First-principles data

LDA gives the (11-20) surface of RbMgIrCl6 (space group P312) (9.4 Å thick layer) (remark: doubtful: it includes the strain energy of another functional's geometry) an E_surf of 0.54 J/m².
PBEsol gives the (010) surface of FrAgS (space group Cmcm) (13.7 Å thick layer) an E_surf of 0.22 J/m².
PBEsol predicts that the (100) surface of AgCuIn2S4 (space group I-42m) (8.5 Å thick layer) has an E_surf of 0.96 J/m².
HSE06 gives the (110) surface of CdSn4Te5 (space group I4/mmm) (9.4 Å thick layer) (remark: doubtful: it includes the strain energy of another functional's geometry) an E_surf of 0.20 J/m².
MACE-MPA-0 (machine-learned potential) predicts that the (100) surface of EuC2 (space group I4/mmm) (7.6 Å thick layer) has an E_surf of 1.17 J/m².
r2SCAN+SOC gives the (11-20) surface of MgVN2 (space group R-3m) (5.8 Å thick layer) an E_surf of 2.11 J/m².
EAM (force field) predicts that the (010) surface of Co4PdNi3 (space group C2/m) (3.8 Å thick layer) has an E_surf of 2.10 J/m².
r2SCAN gives the (100) surface of Ti2Te (space group I4/mmm) (8.7 Å thick layer) an E_surf of 1.44 J/m².
PBEsol predicts that the (110) surface of IrPdCuGa (space group F-43m) (8.4 Å thick layer) has an E_surf of 1.87 J/m².
rev-vdW-DF2 gives the (001) surface of Ni8Sn2Sb (space group Immm) (16.4 Å thick layer) (remark: doubtful: it includes the strain energy of another functional's geometry) an E_surf of 2.00 J/m².
MACE-MPA-0 (machine-learned potential) predicts that the (001) surface of Mo2IrNiGe2 (space group P-4m2) (12.6 Å thick layer) has an E_surf of 1.83 J/m².
HSE06 predicts that the (100) surface of AuAgIn (space group I4mm) (10.7 Å film) (remark: doubtful: it includes the strain energy of another functional's geometry) has an E_surf of 0.74 J/m².